[RPBE//r²SCAN+rVV10] adsorbate-free Ru(0001), reaction BCl3 → BCl2* + Cl* (dissociative adsorption), cell cross-section 1.01 nm² parallel to the surface (remark: not checked against measurements): adsorption energy prior to reaction, negative for binding = -0.23 eV, reaction energy with the separated reactants as the zero of energy, to the product = -1.01 eV
[r²SCAN ΔSCF on r²SCAN+rVV10 geometries] clean (0001) surface of cobalt, C atom (in C7H10Pt; bonded to H and 2 C; one of 2 alike) of reacted Pt(MeCp)Me3 (split into C7H10Pt (on Co) and 2 × CH3 (on Co)), surface coverage 1.19 nm⁻² (remark: not checked against measurements; other products may be lower): core-level C 1s binding-energy shift (relative to C bonded to H, 2 C and Pt in gaseous Pt(MeCp)Me3, 1.42, 1.43 and 2.33 Å from its heavy neighbours, after adding the adsorbate-free surface's work function) = -1.31 eV, initial-state part of the C 1s shift (relative to C bonded to H, 2 C and Pt in gaseous Pt(MeCp)Me3, 1.42, 1.43 and 2.33 Å from its heavy neighbours, after adding the adsorbate-free surface's work function) = 0.88 eV, final-state (screening) part of the C 1s shift (relative to C bonded to H, 2 C and Pt in gaseous Pt(MeCp)Me3, 1.42, 1.43 and 2.33 Å from its heavy neighbours, after adding the adsorbate-free surface's work function) = -2.19 eV
[CCSD(T)//ωB97X-D3(BJ)] the gas-phase ligand exchange SiHCl3 + SiH2Cl2 → SiCl4 + SiH3Cl (remark: not checked against measurements): ΔHr(T = 298 K) = 7.5 kJ mol⁻¹
[DFT-r2SCAN] CuAu-type In0.5Ga0.5As, H interstitial, In and Ga in alternate (001) planes (the real alloy is mostly random), charge +1, Cs symmetry, local vibrational mode: the highest of 3, mainly a stretch of As-H: KE(defect H)/KE(mode) = 0.99, angle between the c axis and the displacement of the defect H atom = 52 °
[r²SCAN on r²SCAN+rVV10 geometries] amorphous phase of Al3O3N, reaction Al-N + H2O → Al-OH + H-N of one molecule with one Al-N bond, at one 1.88 Å bond picked for a low product, with the attacked Al bonded to 4 O and 1 N, and the leaving N to 4 Al at angles of 89°, 109° and 110° to the bond (remark: the same calculation in r2SCAN+rVV10 missed its lab check on reaction energies; a learned potential made the glass; other bonds change too; the search is unsure in glasses with a metal; the molecule splits at another bond first; the attacked bond doesn't fully break): energy change on reaction, starting from the free gas and the gas-free glass (negative when favoured) = -1.02 eV
[DFT-PBEsol] zinc blende Si0.5Ge0.5, Na interstitial, ordered phase of the alloy, lowest-energy point on the hopping path (remark: not checked against measurements): principal value of the isotropic elastic dipole tensor, P, for q = +1 and EF = E_VBM (positive = expansive) = 8.3 eV
[r²SCAN with spin–orbit coupling + Boltzmann transport with a constant relaxation time] Zr5ZnSb3 in P6_3/mcm, no. 193, relaxed using the r2SCAN functional (remark: the same calculation in r2SCAN missed its lab check on Hall coefficients for a constant mean free path): normal Hall coefficient at 295 K (low field along a, negative for n-type conduction) = 7.75 ×10⁻¹⁰ m³/C, ordinary part of the weak-field Hall coefficient at 295 K for H//c (RH < 0 if electron-like) = -25.7 ×10⁻¹⁰ m³/C, direction-averaged ordinary low-field Hall coefficient RH at 295 K (negative for electrons) = -3.41 ×10⁻¹⁰ m³/C
[DFT-r2SCAN] low-density a-InGaZnO4 (ρ = 5.24 g/cm³), In atom (bonded to 5 O; 3.90 Å from the defect) at an O vacancy holding two H (charge 0; as two H on metals; the missing O was bonded to 2 Ga and 2 Zn; nearest metals Ga at 1.8 Å, Zn at 2.1 Å, Ga at 2.7 Å, Zn at 2.7 Å and Zn at 3.6 Å) (remark: not checked against measurements; a learned potential made the glass; includes a lasting rearrangement of the glass; with the core hole its sign may differ): ΔEB(In 1s, initial state) with respect to the pristine-film In average = 0.00 eV, change in the atom's initial-state In 1s binding energy on introducing the defect = -0.17 eV
[HSE06 (partly with r²SCAN force constants) + T-matrix and Boltzmann transport] 4H-SiC in P63mc, Co on Si's site, 4H polytype, hexagonal (h) Si site, charge +1, no free-carrier scattering, 1e20 defects/cm³, averaged over directions (remark: the same calculation in r2SCAN missed its lab check on dopants that give free carriers; the defect's scattering is probably a little low; from a small supercell, whose images affect the defect strongly): κL (300 K, boundary MFP 20 nm) = 25.8 W/(m K), κL (300 K, boundary MFP 100 nm) = 56.9 W/(m K), κL (300 K, boundary MFP 1000 nm) = 116 W/(m K)
[HSE06 on r²SCAN geometries] amorphous Ga2O3, O atom (bonded to 3 Ga; 3.95 Å from the defect) at interstitial H (charge -1; as a hydroxyl; nearest metals Ga at 2.5 Å, Ga at 2.6 Å, Ga at 2.6 Å, Ga at 2.7 Å and Ga at 3.0 Å) (remark: such values missed their lab check; a learned potential made the glass; metals trap two of the electrons, and in HSE06 such forms are almost never as stable as charge +1): oxygen-17 quadrupolar coupling C_Q = 5.68 MHz
[r²SCAN+rVV10] rock salt AlN with Er on 41.7% of the cation sites, stress-free, one quasi-random Al28Er20N48 cell (remark: not checked against measurements): unit-cell edge length a = 4.497 Å
[DFT-r2SCAN] three-Ga-backed N dangling-bond trap near SiO2 on polar-face GaN, 0.8 Å into the GaN from interface 2, the N face, (000-1), of GaN against SiO2, total charge 0, reaction: N-H → bare N + H on a nearby anion (remark: one path at one site in one model; only H's modes are counted, with one too many at the saddle; not checked against measurements): vibrational zero-point term in the forward activation barrier for ¹H = -0.140 eV, zero-point energy contribution to the forward reaction barrier for deuterium = -0.099 eV, zero-point energy correction to the reverse barrier for hydrogen = -0.121 eV, zero-point shift of the backward barrier, ²H = -0.086 eV, zero-point energy of the products minus that of the reactants, with hydrogen = -0.019 eV, ZPE correction to the reaction energy (D) = -0.013 eV
[r²SCAN with spin–orbit coupling + Boltzmann transport with a constant mean free path] SrIr2B2 in Fddd, r2SCAN structure, axes a < b < c (remark: the same calculation in r2SCAN missed its lab check; the mean Hall coefficient's sign depends on the scattering that is assumed; so anisotropic that a polycrystal's value can lie far from the mean): 1/(e·abs(mean RH)) at 295 K = 0.772 ×10²² cm⁻³, μ_Hall/ℓ (T = 295 K, MFP ℓ in nm) = 1.90 cm²/(V s)
[PBEsol (partly with r²SCAN force constants) + T-matrix and Boltzmann transport] alpha-Al2O3 in R-3c, Ce on Al's site, charge +1, no free-carrier scattering, 1e20 defects/cm³, averaged over directions (remark: the same calculation in r2SCAN missed its lab check on dopants that give free carriers; may not be converged in the phonon mesh): phonon thermal conductivity at 300 K with the defect's mass mismatch but unchanged force constants = 27.2 W/(m K)
[RPBE on rescaled r²SCAN geometries] TaN in P-6m2, no. 187, unsupported nanowire of diameter 0.92 nm with its axis along [2-1-10], made, wire stoichiometry Ta9N9, 18 atoms in the 1D unit cell (remark: functionals differ widely on its moments; another spin state competes): Fermi-level DOS per atom = 0.334 states/(eV atom)
[one-shot HSE06 on r²SCAN+rVV10 orbitals and geometries] a free-standing (011) film of 8 cation layers cut from polar orthorhombic (Pca21) HfO2, polar axis c, at -3% biaxial strain, bare (remark: not checked against measurements; it may have no barrier to the lower form; only metastable; the k-mesh can miss a band edge): ionisation potential at the positive polar surface = 5.68 eV, VBM depth below the vacuum level of the negative polar face = 7.21 eV, electron affinity of the positive polar surface = 2.57 eV, P− surface electron affinity = 4.09 eV, calculated VBM–CBM gap (counting any surface states) = 3.11 eV
[DFT-PBEsol] polar orthorhombic (Pca21) HfO2 with Zr on 75% of the cation sites, stress-free, one quasi-random Zr24Hf8O64 cell, lowest unconstrained path found for polarization reversal in 32 formula units (remark: not checked against measurements; its saddle is one of uniform reversal): polarization switching barrier = 49.7 meV per formula unit
[LAK on r²SCAN geometries] amorphous In-Ga-Zn oxide (In:Ga:Zn = 2:2:1), H atom (of a hydroxyl; nearest O at 0.977 and 1.77 Å; its O has Zn at 1.99 Å (which has 4 O), Ga at 2.05 Å (5 O), In at 2.24 Å (4 O)) at interstitial H (charge -1; as a hydroxyl; nearest metals Ga at 2.3 Å, In at 2.4 Å, In at 2.4 Å, Zn at 2.5 Å and Ga at 2.5 Å) (remark: such values missed their lab check, which had only other elements; a learned potential made the glass; it may ionize in a larger cell; metals trap two of the electrons, and in HSE06 such forms are almost never as stable as charge +1): C_Q(²H) = 0.236 MHz, ηQ = 0.05
[DFT-r2SCAN] amorphous oxide of Ga and Zn in the atomic ratio 1:2, O atom (bonded to 1 Ga and 3 Zn; 3.27 Å from the defect) at interstitial H (charge +1; as a hydroxyl; nearest metals Zn at 2.5 Å, Zn at 2.5 Å, Zn at 2.5 Å, Zn at 2.9 Å and Ga at 2.9 Å) (remark: not checked against measurements; a learned potential made the glass; without the cell's charged background, about 0.2 eV higher per unit of positive charge; with the core hole its sign may differ): ΔEB(O 1s, initial state) with respect to the pristine-film O average = 0.65 eV, change in the atom's initial-state O 1s binding energy on introducing the defect = 0.19 eV
[r²SCAN+rVV10] Na adatom on a free-standing GaS monolayer containing a single top-layer S vacancy, deposited from above, final relaxed position, 63 atoms in the periodic sheet: highest occupied molecular orbital (HOMO) energy with respect to the vacuum on the atom's side of the sheet = -4.13 eV, LUMO energy relative to the vacuum level on the atom's side = -3.50 eV
[PBE0-D3(BJ)/SMD//B3LYP-D4 with no outer waters and a literature proton hydration energy] reaction [Pd(OH)2(H2O)2](aq) ⇌ [Pd(OH)3(H2O)]⁻(aq) + H⁺(aq) (remark: the same calculation in ωB97M-V/SMD missed its lab check; the method's mean absolute error on like measurements is 4.1 log units): pKa (25 °C) = 11.5
[optB88-vdW//rev-vdW-DF2] MoNF* dissociation to MoF* and N* on β-Mo2N(001) (Mo/N termination) (remark: the same calculation in rev-vdW-DF2 missed its lab check; the surface itself rearranges): forward activation barrier from the adsorbed reactant = 0.95 eV
[r²SCAN+rVV10 with spin–orbit coupling] a vacancy of Sn in free-standing monolayer SnSe (puckered) (remark: such values missed their lab check): transition level (0/2−) above Ev = 0.45 eV, transition level (0/2−) below Ec = 0.85 eV, ε(0/-2) vs. vacuum = -4.20 eV
[r²SCAN+rVV10] β-phase Si3N4 (0001) surface with areal densities of 6.0 NH2/nm² and 6.0 NH/nm², band of the Mo-N stretch of N bonded to Mo and Si (mixed with the twist of NH2 bonded to two Si; one mode per cell) at the reacting site after the step N-H* + MoCl5 → N-MoCl4* + HCl, cell covering 1.5 square nanometres (remark: not checked against measurements; the product may have lower forms): infrared band strength per cell for out-of-plane polarisation = 140 km/mol